Computed values

thermal ALD of CuAl on Al/Cu-terminated η2-CuAl(001) (axes b < c < a) from Cu(hfac)(vtms), then Al(CH3)3, doses: 10 Pa for 2 s then 100 Pa for 10 s, with 5 s purges, hfac: hexafluoroacetylacetonate, vtms: vinyltrimethylsilane, SiC5H12
functional: a mean-field microkinetic model on r²SCAN+rVV10//rev-vdW-DF2 (worse than guessing on published processes)
remark: this model missed its lab check; the precursor already loosens a ligand as it lands; the model has no sink for the precursor's carbon, so any that stays limits growth; saturation is unsure, as dense layers rebuild the surface; no growth of CuAl, with solid Al2O3 favoured; that may be false, as this functional puts deposition too far uphill
net Al growth per cycle (100 °C): 0.00 atoms/nm²
net Cu growth per cycle (100 °C): 0.00 atoms/nm²
net Al growth per cycle (200 °C): 0.0055 atoms/nm²
net Cu growth per cycle (200 °C): 0.00 atoms/nm²

thermal ALD of Ni2Al3 on Al-terminated Ni2Al3(10-11) from NiCp2, then Al(CH3)3, then H2, doses: 10 Pa for 2 s then 100 Pa for 10 s then 100 Pa for 10 s, with 5 s purges
functional: a mean-field microkinetic model on r²SCAN+rVV10//rev-vdW-DF2 (worse than guessing on published processes)
remark: this model missed its lab check; the model has no sink for the precursor's carbon, so any that stays limits growth; no growth of Ni2Al3; that may be false, as this functional puts deposition too far uphill
net Al growth per cycle (100 °C): 0.00 atoms/nm²
net Ni growth per cycle (100 °C): 0.00 atoms/nm²